| Formula | Case | Functional | Remark | Result |
|---|---|---|---|---|
| interstitial O in a stack of orthorhombic Hf0.5Zr0.5O2 between TiN(111) electrodes with 5.6 more O per nm² | 1.5 Å from the electrode's outer plane at interface 2, 6.3×10¹³ per cm² | HSE06 | one site in one model; the defect moves or rebonds away from this site; run without spin | number of Bader electrons that the electrode gains from the defect -0.67; Bader charge of the O atom -1.38 e |
| F interstitial in an electrode/dielectric/electrode stack of (001)-oriented monoclinic HfO₂ between Ti₃AlC(001) | at a distance of 7.6 Å from the surface atomic plane of the electrode at interface 1, within monoclinic HfO₂, areal concentration 7.5×10¹³ cm⁻² | r2SCAN | one site in one model; the defect moves or rebonds away from this site | number of Bader electrons that the electrode gains from the defect -0.29; Bader charge of the F atom -0.80 e; length of the F atom's shortest bond, to Hf 2.13 Å |